Simulation summary

r2SCAN+rVV10 predicts that Fm-3m TiC(100) on Fm-3m CoO(100) has a shortest distance across of 2.05 Å and an interface dipole of 0.90 eV.